[PBE] BeZn5S5Te (P3m1): volume = 20.6 Å³ per atom
[PBE] W₂ReO₉ (Cmmm): density of states within about 0.4 eV of the Fermi level = 0.142 states/eV per atom
[r2SCAN] WAl₅ (P6₃22): density of states within about 0.4 eV of the Fermi level = 0.160 states/eV per atom
[PBE] Nb₃VSe₄Te₄ (P3m1), +2% biaxial strain parallel to (101̄0): density of states within about 0.4 eV of the Fermi level = 0.704 states/eV per atom, spin polarisation near the Fermi level = -3.27 %, largest spin moment on one atom = 1.178 μB
[r2SCAN] CaRhCrO4 (P212121): magnetic moment = 0.00 μB per atom
[LDA] KNaH₄N₂ (Pm), at 4.5 gigapascals (remark: doubtful: the cell isn't fully relaxed): electron effective mass = 0.39 electron masses
[PBE] In₂GaAlAs₄ (Pm), +1% biaxial strain parallel to (001): theoretical band gap = 0.00 eV
[GW (G0W0 from PBEsol)] HfO₂ (I4₁/amd), lattice fixed to that of TiO₂: theoretical smallest direct gap = 6.726 eV; vs measured: unstrained HfO2 (phase not stated): smallest direct gap = 5.9 eV
[LDA] AgIn (P4/mmm), +3.6% biaxial strain parallel to (001): strain normal to the (001) plane = -4.289 %
[PBE+D3] NaLi₇O₄ (P4̄3m), sheared by +4.5% between the [110] and [001] axes: theoretical band gap = 4.40 eV
[WC] zinc-blende ZnS (F-43m), -1% uniaxial strain along [110]: energy relative to the unstrained cell = 0.471 meV/atom, uniaxial stress, positive in tension = -0.853 GPa
[r2SCAN] MoReS₂Se₂, two-dimensional structure, under an in-plane biaxial strain of +1.5%: density of states within about 0.2 eV of the Fermi level = 0.496 states/eV per atom
[PBE+D3(BJ)] AlBNAs (P-6m2): formation energy = -0.14 eV per atom
[r2SCAN] MoSiC₂ (P3m1): volume = 11.6 Å³ per atom
[RPBE] BaAl₂RuO₆ (R32): theoretical band gap = 0.00 eV
[PBE] AlGe2TaO6 (Fm-3m), at 6 GPa: volume = 11.2 Å³ per atom